Computed values

DFT-HSE06 predicts that a (010) slab of magnesium orthogermanate (Pbam) (4.5 Å film) has a surface energy per unit area of 1.50 J/m2.

HISS predicts that a (100) slab of NbMoN (P4/nmm) (9.2 Å film) (remark: doubtful: it includes the strain energy of another functional's geometry) has a surface energy per unit area of 3.55 J/m2.

HISS predicts that a (110) slab of WRu$_2$Zn (P4/mmm) (4.3 Å film) (remark: doubtful: it includes the strain energy of another functional's geometry) has a surface energy per unit area of 2.77 J/m2.

DFT-r2SCAN predicts that a (110) slab of Ta$_2$WAl (P4/mmm) (7.0 Å film) has a surface energy per unit area of 2.44 J/m2.

DFT-HSE06 predicts that the (110) surface of ZrTa2NbN4 (P4mm) (4.4 Å film) (remark: doubtful: it includes the strain energy of another functional's geometry) has a surface energy per unit area of 1.36 J/m2.

r²SCAN+SOC gives a (110) slab of IrRhIn$_2$ (Fm-3m) (9.1 Å film) a surface energy per unit area of 1.21 J/m2.

mBEEF gives the (110) surface of MgHN (Ama2) (8.8 Å film) a surface energy per unit area of 1.01 J/m2.

DFT-r2SCAN gives a (11-20) slab of LaAu$_2$ZnAl$_2$ (P-3m1) (6.6 Å film) a surface energy per unit area of 1.12 J/m2.

DFT-HSE06 predicts that a (100) slab of ScTiIr (Pnma) (9.7 Å film) (remark: doubtful: it includes the strain energy of another functional's geometry) has a surface energy per unit area of 1.92 J/m2.

r²SCAN+rVV10 predicts that the (110) surface of L10 NiFe (P4/mmm) (8.7 Å film) (remark: doubtful: it includes the strain energy of another functional's geometry) has a surface energy per unit area of 2.85 J/m2.

DFT-r2SCAN predicts that a (101) slab of ScV$_4$Ru$_5$ (P4/mmm) (11.8 Å film) has a surface energy per unit area of 2.67 J/m2.

PET-MAD-S 1.6 (machine-learned potential) predicts that a (0001) slab of AuPt$_2$Te$_3$ (P$\bar{3}$m1) (15.3 Å thick) has a surface energy per unit area of 0.24 J/m2.

DFT-HSE06 gives a (100) slab of Rh$_5$Pt$_2$ (I4/mmm) (4.0 Å film) (remark: doubtful: it includes the strain energy of another functional's geometry) a surface energy per unit area of 2.31 J/m2.

DFT-PBEsol gives a (110) slab of VMn$_2$Zn (P4/mmm) (6.2 Å film) (remark: doubtful) a surface energy per unit area of 2.47 J/m2.

r²SCAN+SOC predicts that the (100) surface of Ti5Ge (Cmmm) (7.8 Å film) (remark: doubtful: it includes the strain energy of another functional's geometry) has a surface energy per unit area of 1.81 J/m2.

DFT-PBEsol predicts that a (110) slab of V$_5$Mo$_4$Rh (P4/mmm) (4.3 Å film) has a surface energy per unit area of 2.88 J/m2.